Calculated properties

ordered Hf0.5Ti0.5O2 (P2/c), (10-1) surface, O-terminated, with HfTiO2 beneath by r2SCAN -> outward displacement of the outermost O atoms relative to the slab centre 0.21 Å
m-hafnia, vacant Hf site neighboring a H interstitial by HSE06 -> total magnetic moment in charge state -1 0 μ_B, total magnetic moment in charge state -3 0 μ_B